Calculated properties

bare Cu(111), ordered monolayer of C6H6O (R-OH → RO* + ½ H2, R = phenyl), 4.55 molecules per nm², 2 per cell; rev-vdW-DF2 (remark: this kind of calculation missed its lab check; such changes were mostly too negative); work function shift ΔΦ on coating: -0.86 eV